| Formula | Symmetry | Functional | Remark | Formation energy [eV per atom] |
|---|---|---|---|---|
| HfSSe | P-6m2 | DFT (PBE) | doubtful: it includes the strain energy of another functional's geometry | -1.29 |
| Ge5STe4 | I4/mmm, tetragonal | DFT (PBE) | - | -0.06 |
| V2Se5 | I4/mmm, tetragonal | MS2 | doubtful: it includes the strain energy of another functional's geometry | -0.10 |
| Mn4Ti2O9F2 | C2/m | PBE+U | - | -2.49 |